DFT results

Q: What does rVV10 give for monoclinic Ag$_{7}$CuS$_{4}$ (Cm, no. 8)?
A: The cell volume per atom is 20 A^3/atom.

Q: What does WC give for monoclinic Cl$_{2}$MnZn (C2/m, no. 12)?
A: The cell volume per atom is 20 A^3/atom.

Task: estimate the LDA result for tetragonal K$_{2}$SnSrTe$_{4}$ (I$\bar{4}$2m, no. 121) (uniaxial strain ∥ [100]: -1.5%).
Answer: cell volume per atom 33 A^3/atom

Q: What does SevenNet-l3i5 (machine-learned potential) give for NbW (Cmmm) (at 2.5 GPa)?
A: The cell volume per atom is 17 A^3/atom.